Simulation summary

| Compound | System | Functional | Remark | N 1s BE (vs. EF, one-point calibration to experiment) [eV] |
|---|---|---|---|---|
| bare Al(111) slab | N atom (bonded to 4 Al of the surface) of reacted NF3 (split into N (on Al) and 3 × F (on Al)), adsorbate coverage of 0.91 per nm² | RPBE ΔSCF on r2SCAN+rVV10 geometries | its lab check passed, but had no case like this; other products may be lower | 396.48 |